Calculations on In5As2Sb3 (space group Imm2) (-1.5% biaxial strain parallel to (001)) with DFT (r2SCAN) yield a frequency of the lowest Γ-point optical mode (negative values denote imaginary frequencies) of 36.17 cm⁻¹.
With DFT (r2SCAN), we obtain for Ga2AsSb (space group P4/nmm) (remark: doubtful) a DOS near EF (about ±0.2 eV) of 0.289 states/eV per atom.
With PET-OMat-S+D3(BJ) (machine-learned potential), we obtain for Zn3CdO4 (space group Amm2) a shear modulus (VRH average) of 25.71 GPa, a Young's modulus E in the Hill approximation of 71.63 GPa, a Poisson's ratio νH in the Hill approximation of 0.393, a polycrystalline longitudinal sound velocity of 5.094 km/s, a shear sound speed (polycrystalline) of 2.139 km/s and a Debye temperature ΘD from the average sound velocity of 300.5 K.
Calculations on Ca3AsBrCl2 (space group P4/mmm) with GAM yield an E_form of -1.69 eV/atom.
Calculations on Al4NbTa (space group F-43m) (keeping the ZrNbAl4 lattice) with DFT (r2SCAN) yield an average distance from each atom to its closest neighbor of 2.749 Å and a mean bond length between the Ta site and its 16 nearest neighbours of 3.086 Å.
Calculations on InAg2Hf (space group F-43m) with DFT (r2SCAN) yield a ρ of 10.98 g cm⁻³, an average distance from each atom to its closest neighbor of 2.924 Å, a lattice parameter a of 6.752 Å and a mean bond length between the Hf site and its 8 nearest neighbours of 2.924 Å.
Calculations on lutetium orthosilicate (Lu2SiO5) (space group I4_1/amd) with DFT (r2SCAN) (remark: without LO-TO splitting) yield a maximum zone-center phonon frequency (no LO-TO splitting) of 932 cm⁻¹.
Calculations on In2ZnLa3 (space group P4/mmm) (+1.5% biaxial strain parallel to (001)) with DFT (LDA) yield a theoretical E_gap of 0.00 eV.
When AgAlSe2 (I-42d) is measured, the band gap is 2.55 eV (chalcopyrite). Calculations on chalcopyrite AgAlSe2 (space group I-42d) with evGW@r²SCAN yield a theoretical minimum direct band gap of 2.751 eV.
Calculations on YOH (space group R-3m) with DFT (PBEsol) yield a static k value of 14.3.
Calculations on TiSeTe (space group P3m1) with rVV10 yield a frequency of the lowest Γ-point optical mode (negative values denote imaginary frequencies) of 99.80 cm⁻¹.
Calculations on NbTa2MoC4 (space group P4/mmm) with mBEEF yield a volume of 10.8 Å³ per atom.
Calculations on AgIrCu2 (space group P4/mmm) with RPA@r²SCAN yield an E_form of 0.13 eV/atom.
With PET-MAD-S 1.6 (machine-learned potential), we obtain for Al3InP2Sb2 (space group Cmm2) a frequency of the lowest Γ-point optical mode (negative values denote imaginary frequencies) of 58.86 cm⁻¹, a lattice thermal conductivity at 300 K, averaged over x, y and z of 17.34 W/(m K) and a lattice thermal conductivity (κxx + κyy + κzz)/3 at 300 K with one isotope per element of 17.53 W/(m K).
With DFT (r2SCAN), we obtain for ZrCuSe2 (space group P-3m1) (keeping the LiZrSe2 lattice) a DOS near EF (about ±0.2 eV) of 0.428 states/eV per atom, an average band velocity magnitude at EF of 4.884 10⁵ m/s, a direction-averaged ωp of 3.912 eV, a Drude ħω_p (ab-plane component) of 4.628 eV, a c-axis Drude plasma frequency of 1.750 eV and a direction-averaged ρλ of 17.58 10⁻¹⁶ Ω m².
With BLYP, we obtain for Ga2CuLiSe4 (space group I-42m) (remark: doubtful: it includes the strain energy of another functional's geometry) an E_form of -0.71 eV/atom.